Calculated properties

CuMn2InTe4 in I-42m; B3LYP; lowest optical phonon frequency at Γ (imaginary shown as negative): 54.77 cm^-1
La2Ge2Te in R-3m; PET-OMAD-S (machine-learned potential); formation energy from the elements: -1.1 eV per atom
tetradymite (Bi2Te2S) in R-3m, +3.6% shear strain between [11-20] and [0001]; rev-vdW-DF2 (remark: without LO-TO splitting); highest optical phonon frequency at Γ: 192 cm^-1
ordered Hg0.8Zn0.2Se0.4Te0.6 in R3m; GGA-PBEsol; formation energy from the elements: -0.2 eV per atom
pyrite-type SiN2, -1.2% isotropic strain within the (001) plane; GGA-PBEsol; lowest optical phonon frequency at Γ (imaginary shown as negative): 401.9 cm^-1; ε∞ (isotropic average): 5.525; directionally averaged long-wavelength refractive index: 2.350
FeCo4Al3 in P4/mmm, constrained to the FeCo4Ga3 lattice; GGA-PBEsol; DOS near EF (about ±0.2 eV): 0.416 states/eV per atom; degree of spin polarisation around EF: 24.22 %; maximum local spin moment: 2.819 μB
Ta6VCr2Co3 in Immm; MACE-MPA-0 (machine-learned potential); formation energy from the elements: -0.1 eV per atom
ordered Cs0.5Rb0.5AuClF2 in Cm; HSE03 (remark: doubtful: it includes the strain energy of another functional's geometry); formation energy referenced to the C2/m phases of CsAuClF2 and RbAuClF2: 1.249 meV atom⁻¹
NbTi5C6 in P-3m1; MS-B86bl (remark: doubtful: it includes the strain energy of another functional's geometry); formation energy from the elements: -0.9 eV per atom
ordered BiSeI0.5Br0.5 in Pm; rVV10; lowest optical phonon frequency at Γ (imaginary shown as negative): 37.61 cm^-1
cubic TaC, uniaxially strained by +4.5% along [110], zero transverse strain; HSE; DOS near EF (about ±0.2 eV): 0.265 states/eV per atom; mean Fermi speed: 11.32 10⁵ m/s; total energy per atom referenced to zero strain: 40.87 meV atom⁻¹; stress along the uniaxial loading direction (positive for tension): 25.40 GPa
ordered Ta1.5Nb0.5WCu in Pmm2; GGA-PBEsol; electrical resistivity at 300 K: 31 μΩ·cm
W2RuN in P-6m2; PET-OMat-S (machine-learned potential); bulk modulus B: 308 GPa
Ba4H4ICl3 in I4mm; GGA-PBEsol; lowest optical phonon frequency at Γ (imaginary shown as negative): 61.97 cm^-1; ε∞ (isotropic average): 4.037; directionally averaged long-wavelength refractive index: 2.009; birefringence n∥ − n⊥ relative to the optic axis: -0.018
TiRuCoGa in F-43m; GGA-PBEsol; lowest optical phonon frequency at Γ (imaginary shown as negative): 228.2 cm^-1
AuAgCl6 in R-3; GGA-PBEsol (remark: without LO-TO splitting); highest optical phonon frequency at Γ: 308 cm^-1